* La2AgZn3Ga4 (P-4m2): r²SCAN nearest neighbours (Zn–Ga) 2.47 Å, nearest neighbours (Ag–Ga) 2.60 Å, nearest neighbours (La–Zn) 3.30 Å
* Sc2AuAl3 (Pmm2): r²SCAN nearest neighbours (Au–Al) 2.55 Å, nearest neighbours (Al–Al) 2.58 Å, nearest neighbours (Sc–Al) 3.01 Å
* NiSbO2 (C2221): r2SCAN+U nearest neighbours (Sb–O) 2.00 Å, nearest neighbours (Ni–O) 2.04 Å
* SrC₈ (P6/mmm, no. 191): r²SCAN nearest neighbours (C–C) 1.43 Å, nearest neighbours (Sr–C) 2.83 Å
* KNi₃(PO₄)(P₂O₇) (P2₁/c, no. 14): r2SCAN+U nearest neighbours (P–O) 1.49 Å, nearest neighbours (Ni–O) 2.01 Å, nearest neighbours (K–O) 2.76 Å
* ordered Hf₀.₅Zr₁.₅SnC (P3m1, no. 156): r²SCAN nearest neighbours (Hf–C) 2.28 Å, nearest neighbours (Zr–C) 2.31 Å, nearest neighbours (Hf–Sn) 3.07 Å, nearest neighbours (Zr–Sn) 3.10 Å
* Ba₃Tc₂O₉ (R3̄m, no. 166): r²SCAN nearest neighbours (Tc–O) 1.81 Å, nearest neighbours (Ba–O) 2.78 Å
* Cs₃BaGe₂Br₉ (P3̄m1, no. 164): r2SCAN+rVV10 nearest neighbours (Ge–Br) 2.73 Å, nearest neighbours (Ba–Br) 3.10 Å, nearest neighbours (Cs–Br) 3.82 Å
* NbPd₄Pt₄ (I4/mmm, no. 139): r²SCAN nearest neighbours (Pt–Pt) 2.72 Å, nearest neighbours (Nb–Pd) 2.75 Å
* AgTeSe₂ (P4/mmm, no. 123): r2SCAN+rVV10 nearest neighbours (Ag–Se) 2.84 Å, nearest neighbours (Te–Se) 2.84 Å
* Ba₂Pd₆ZnAs (C2/m, no. 12): r²SCAN nearest neighbours (Pd–As) 2.45 Å, nearest neighbours (Pd–Zn) 2.54 Å, nearest neighbours (Ba–Pd) 3.19 Å
* MgCo₃Al₂ (P4/mmm, no. 123): r²SCAN nearest neighbours (Co–Al) 2.42 Å, nearest neighbours (Mg–Co) 2.60 Å
* SrNi₆Al₁₂ (R3̄m, no. 166): r²SCAN nearest neighbours (Ni–Al) 2.35 Å, nearest neighbours (Sr–Al) 3.28 Å
* Y3IrGa3Sn2 (P-62m): r²SCAN nearest neighbours (Ir–Ga) 2.68 Å, nearest neighbours (Y–Ir) 2.84 Å, nearest neighbours (Ga–Sn) 2.92 Å
* MnCu14Ge (Amm2): r²SCAN nearest neighbours (Cu–Cu) 2.51 Å, nearest neighbours (Cu–Ge) 2.54 Å, nearest neighbours (Mn–Ge) 2.55 Å
* C₆H₆B₂O₄F₂ (P1̄, no. 2): r2SCAN+rVV10 nearest neighbours (H–O) 0.97 Å, nearest neighbours (C–H) 1.08 Å, nearest neighbours (B–O) 1.36 Å, nearest neighbours (C–F) 1.36 Å, nearest neighbours (C–C) 1.38 Å
* GaHf₆N₃ (P2₁/m, no. 11): r²SCAN nearest neighbours (Hf–N) 2.18 Å, nearest neighbours (Ga–Hf) 2.71 Å
* Zr2Fe3Rh (P63/mmc): r²SCAN nearest neighbours (Fe–Fe) 2.42 Å, nearest neighbours (Fe–Rh) 2.59 Å, nearest neighbours (Zr–Rh) 2.94 Å
* Cs₂W(O₂)₄ (P2₁/c, no. 14): r²SCAN nearest neighbours (O–O) 1.48 Å, nearest neighbours (W–O) 1.95 Å, nearest neighbours (Cs–O) 3.01 Å
* ordered Hf₀.₅Ti₁.₅Pd (P4mm, no. 99): r²SCAN nearest neighbours (Ti–Pd) 2.72 Å, nearest neighbours (Hf–Pd) 2.88 Å
* Ti8FeGa2 (Immm): r²SCAN nearest neighbours (Ti–Fe) 2.33 Å, nearest neighbours (Ti–Ga) 2.76 Å, nearest neighbours (Ti–Ti) 2.79 Å
* K₂Dy₂PaS₆ (C2/m, no. 12): r2SCAN+rVV10 nearest neighbours (Pa–S) 2.73 Å, nearest neighbours (Dy–S) 2.74 Å, nearest neighbours (K–S) 3.19 Å
* NaRhGeO₄ (Imma, no. 74): r²SCAN nearest neighbours (Ge–O) 1.88 Å, nearest neighbours (Rh–O) 2.06 Å, nearest neighbours (Na–O) 2.16 Å
* Tm₅Ir₃ (P6₃/mcm, no. 193): r²SCAN nearest neighbours (Tm–Ir) 2.80 Å